Computed values

At the HSE level, CsKCd2F6 [P4/mmm, no. 123] shows an E_f of -2.55 eV/atom.

At the r²SCAN+rVV10 level, KCuZnTe2 [I-4m2, no. 119] shows an E_f of -0.62 eV/atom.

According to HSEsol, InAlS3 [P61] has a magnetization M of 0.00 μB/atom.

According to GGA-PBE, MgTiN2 [P2/c, no. 13] has an E_f of -1.31 eV/atom.

According to r²SCAN+rVV10, K3Mo2Br9 [P6_3/m, no. 176] has an E_f of -1.31 eV/atom.

At the r²SCAN level, ScHfIr8 [Amm2, no. 38] (no spin) shows a theoretical density of 19.47 g/cm^3, an energy of cohesion of 7.33 eV/atom and a total DOS at the Fermi energy of 0.744 per eV per atom.

At the HSE level, Li11Bi2I5 [R3m, no. 160] shows a calculated band gap Eg of 1.85 eV.

According to HSEsol, Cs2SiS3 [C2/m, no. 12] has a calculated band gap Eg of 3.99 eV.

According to r²SCAN+rVV10, HfTaSe [P4/nmm, no. 129] has an E_f of -0.87 eV/atom.

At the r²SCAN level, Tm4Y2S9 [P-1] shows a theoretical density of 5.11 g/cm^3.

According to HSE, LaF3 [P6_3/mmc, no. 194] has a calculated band gap Eg of 9.46 eV. As measured, LaF3 (P-3c1) has a band gap of 10.0 eV (approximate).

At the r²SCAN+rVV10 level, LiFeP2S6 [C2, no. 5] shows a volume per atom of 19.9 Å3/atom.

According to r²SCAN+U, Rb2CuNiF6 [C2, no. 5] has a lowest energy among non-FM spin configurations, referenced to FM of -51 meV per magnetic atom.

At the optB86b-vdW level, BaBi4Te4Se3 [P-3m1, no. 164] shows a theoretical density of 7.16 g/cm^3 and an E_compound − E_competing phases of 17 meV/atom.

At the r²SCAN level, YTh2SiN5 [P4/ncc, no. 130] (gap: G0W0, wavelength: 589, thickness: 500) shows a calculated Kane energy parameter of the lowest vertical band-to-band transition of 0.63 eV.

At the r²SCAN level, Cs2Ag3ZrF12 [R-3m, no. 166] shows a maximum magnetic moment on an individual atom of 0.58 Bohr magnetons and a magnetization of 0.10 T.

According to r²SCAN, MnAgAs [P-62m, no. 189] has a theoretical density of 7.44 g/cm^3, an energy of cohesion of 3.12 eV/atom and a total DOS at the Fermi energy of 0.194 per eV per atom.

At the r²SCANh level, CsLu3O5 [Pnma, no. 62] shows a calculated band gap Eg of 5.04 eV.

According to r²SCAN+U, BaMn3O4 [Pmn21] has a maximum magnetic moment on an individual atom of 3.98 Bohr magnetons, a magnetization of 0.47 T and a lowest energy among non-FM spin configurations, referenced to FM of -104 meV per magnetic atom.

At the r²SCAN+D4 level, (PH4)(PI2Cl)I [P1, no. 1] shows a volume per atom of 24.8 Å3/atom.

At the r²SCAN level, rosiaite-type SrSb2O6 shows a theoretical density of 5.42 g/cm^3, an E_compound − E_competing phases of -104 meV/atom and an energy of cohesion of 4.74 eV/atom.

At the the learned potential PET-OMATPES, at its own relaxed structure and not DFT's level, NiFeAsO5 [C2/c, no. 15] shows a volume V from ML-potential-only geometry optimization of 11.70 Å3/atom, a MLIP formation energy of the MLIP-relaxed structure of -1.360 eV/atom and an E_hull (ML potential only, no DFT relaxation) of 9 meV/atom.

According to r²SCAN+rVV10, ThTl2PbPo4 [P2/m, no. 10] has a magnetization M of 0.00 μB/atom.

At the GGA-PBE level, IrSiSb [P213] shows a volume per atom of 20.2 Å3/atom.